DFT results

Compound	Symmetry	Case	Method	Remark	Result
CdZn4O5	I-4m2	(100) surface, ending in CdZn4O5 over CdZn4O5, from the bulk band edges	DFT (r2SCAN)	-	ionization energy 6.0 eV
Rb₃BP₂	#15	(001) face, terminated by Rb over P	r2SCAN+rVV10	-	outward relaxation of surface Rb atoms relative to the slab center -0.14 angstrom
Ruddlesden-Popper Sr₃Fe₂O₆	-	(103) face, terminated by Sr over 2 O	r2SCAN+U	-	magnetic moment within the atomic spheres of the uppermost Fe atoms 3.63 Bohr magnetons
SrCu₂GeS₄	#154	antisite Cu on the Sr sublattice, in the growth regime where the defect forms most readily	r2SCAN with HSE06 band edges	further charges may be stable	formation energy at the VBM for charge state 0 2.46 eV; formation energy at the VBM for charge state -1 2.49 eV; formation energy at the VBM for charge state -3 6.47 eV